Computed values

Se4Ta2Ti [C2/m] / DFT-r2SCAN / density of states within about 0.2 eV of the Fermi level 0.493 states/eV per atom / spin polarisation near the Fermi level 42.50 % / largest spin moment on one atom 1.097 μB
Cl3F3SiSn [C2/m] / r2SCAN+rVV10 / formation energy -1.82 eV/atom
Li2MgNa2Te4Zn [Cm], +3.6% uniaxial strain along [010], other dimensions held / DFT-r2SCAN / electron effective mass 0.20 m_e
Ag7Ni2 [Fmmm] / EAM (force field) / lowest optical phonon at the zone centre (negative if imaginary) 81.51 cm⁻¹